[hybrid DFT (HSE06)] AlN, Ti-for-Al substitution (Ti(Al)), charge 0, spin 1/2, about Cs symmetry, nucleus: Al with 4 N at 1.87 to 1.90 Å, 3.13 Å from the atom with the most spin, mean of 2 alike (remark: the isotropic part lacks core polarization): ²⁷Al principal hyperfine constant Aii (smallest in magnitude) = 9.29 MHz, intermediate-magnitude principal component of A(²⁷Al) = 9.68 MHz, aluminum-27 A-tensor principal value with the largest magnitude = 12.4 MHz
[hybrid DFT (HSE06)] alpha-Al2O3, Ga-for-Al substitution next to a vacancy on the O sublattice (Ga(Al)–V(O)), charge -1, spin 1/2, about C1 symmetry, nucleus: Al with 5 O at 1.87 to 2.02 Å, 2.59 Å from the atom with the most spin (remark: the isotropic part lacks core polarization): ²⁷Al principal hyperfine constant Aii (smallest in magnitude) = 586 MHz, intermediate-magnitude principal component of A(²⁷Al) = 587 MHz, aluminum-27 A-tensor principal value with the largest magnitude = 657 MHz